DFT results

## α-Zn3P2 (space group P42/nmc)
an optimally tuned hybrid (PBE-based, with a spin-orbit correction) results
calculated lowest direct band gap minus fundamental band gap from the optimally tuned hybrid: 0.00 eV